Calculated properties

B3LYP-D4/C-PCM with no outer waters gives [Mg(NH2OH)(OH)(H2O)4]⁺(aq) (octahedral, singlet, ligand bound by 1 amine N, protonated at O on N; ligand, in any protonation state: hydroxylamine) a Mg–N(amine) bond length of 2.231 Å, a bond distance between magnesium and the hydroxyl oxygen of 1.992 Å, a length of the shortest Mg–OH₂ bond of 2.112 Å and a length of the longest magnesium–water bond of 2.124 Å.